At the HSE06 level, Ni₅Cu₃ (space group Cmmm, #65) (remark: doubtful: it relaxed to a cell whose proportions differ from the given one's by over 8%) shows a formation energy of -0.01 eV atom⁻¹. According to SCAN+rVV10, γ-TiAl (space group P4/mmm, #123) (under uniaxial strain of -0.5% in the [001] direction) has a density of states within about 0.2 eV of the Fermi energy of 0.762 states/eV per atom, an average band velocity magnitude at E_F of 4.158 10⁵ m/s, a strain energy per atom of 0.212 meV atom⁻¹ and a uniaxial stress (tension positive) of -0.874 GPa.